{"formula": "tungsten carbide WC", "sg": "P-6m2, No. 187", "case": "isotypic with WC, isotropic tensile stress state", "xc": "RPBE", "remark": "past the first instability in r2SCAN", "stress under hydrostatic tension at 12% mean linear strain [GPa]": 59.0, "stress under hydrostatic tension at 14% mean linear strain [GPa]": 60.3, "stress under hydrostatic tension at 16% mean linear strain [GPa]": 60.3, "stress under hydrostatic tension at 18% mean linear strain [GPa]": 59.4, "stress under hydrostatic tension at 20% mean linear strain [GPa]": 57.9}
{"formula": "InAs", "sg": "F-43m", "case": "in hydrostatic tension", "xc": "DFT (PBEsol)", "stress under hydrostatic tension at 0.8% mean linear strain [GPa]": 1.25, "stress under hydrostatic tension at 2% mean linear strain [GPa]": 2.87, "stress under hydrostatic tension at 4% mean linear strain [GPa]": 4.94, "stress under hydrostatic tension at 6% mean linear strain [GPa]": 6.39, "stress under hydrostatic tension at 8% mean linear strain [GPa]": 7.37, "stress under hydrostatic tension at 10% mean linear strain [GPa]": 7.96}